First-principles data

With r²SCAN, we obtain for scandium (P6$_{3}$/mmc, No. 194) an absorption cross section per particle volume (C$_{abs}$/V) for a small sphere immersed in water, 400 to 700 nm of 21 μm²/μm³ and an absorption cross section per particle volume (C$_{abs}$/V) for a small sphere immersed in water, 700 to 1350 nm of 6.1 μm²/μm³.
With r²SCAN, we obtain for Y6AsP2Se3 (C2/m) an absorption cross section per particle volume (C$_{abs}$/V) for a small sphere immersed in water, 400 to 700 nm of 9.0 μm²/μm³ and an absorption cross section per particle volume (C$_{abs}$/V) for a small sphere immersed in water, 700 to 1350 nm of 25 μm²/μm³.